crystal  system  theory  remark  activation barrier from the adsorbed state [eV]  transition-state energy relative to the separated reactants [eV]  barrier for the reverse reaction [eV]  overall activation energy, largest rise from any state to a later one [eV]
2×1 reconstruction of the clean Ge(001) surface  reaction GeH4(g) → GeH3* + H* (dissociative adsorption; GeH3 goes to the Sn atom and H to the Ge atom) at neighbouring atoms of two dimers in one row (bare Ge and bare Sn), surface supercell of 2.56 nm²  r2SCAN+rVV10  this method missed its lab check on barriers  0.71  0.32  1.46  0.71